Simulation summary

Co2FeSi [Fm-3m], Ge substituting for Si, 1 in 8; PBEsol+DMFT; largest persistent d-electron local moment in the paramagnet: 2.521 μ_B; highest instantaneous on-site magnetic moment of the d electrons: 2.725 μ_B
VSe2 (vanadium diselenide) [P63/mmc], substitutional antimony on the selenium site (site 1 of 2), 12.5% Sb; PBEsol+DMFT; largest persistent d-electron local moment in the paramagnet: 0.770 μ_B; highest instantaneous on-site magnetic moment of the d electrons: 2.035 μ_B
V2MnPd8, (100)-oriented film, about 13 Å thick (on the ordered crystal's own axes), with Au for the outermost Pd; PBEsol+DMFT; largest persistent d-electron local moment in the paramagnet: 3.977 μ_B; highest instantaneous on-site magnetic moment of the d electrons: 4.062 μ_B
Ba2CoN2 [C2/m]; PBEsol+DMFT; largest persistent d-electron local moment in the paramagnet: 0.906 μ_B; highest instantaneous on-site magnetic moment of the d electrons: 1.637 μ_B; quasiparticle mass enhancement factor m*/mb: 2.683
Mn4GaC2As(11-20) slab [P-6m2], 7.3 Å film; PBEsol+DMFT; largest persistent d-electron local moment in the paramagnet: 2.355 μ_B; highest instantaneous on-site magnetic moment of the d electrons: 2.844 μ_B
RuRhPt2Al4 [P4mm], (110) surface, 4.3 Å film; PBEsol+DMFT; largest persistent d-electron local moment in the paramagnet: 0.228 μ_B; highest instantaneous on-site magnetic moment of the d electrons: 1.432 μ_B; quasiparticle mass enhancement factor m*/mb: 1.120
LiNbO3-type zinc metatitanate, substitutional hafnium on the zinc site, 1 in 8; PBEsol+DMFT (remark: doubtful: the result may have an error that comes from the set-up or the analysis); largest persistent d-electron local moment in the paramagnet: 0.073 μ_B; highest instantaneous on-site magnetic moment of the d electrons: 1.128 μ_B
KNaNbOF5 [P4/nmm]; PBEsol+DMFT; largest persistent d-electron local moment in the paramagnet: 0.055 μ_B; highest instantaneous on-site magnetic moment of the d electrons: 1.272 μ_B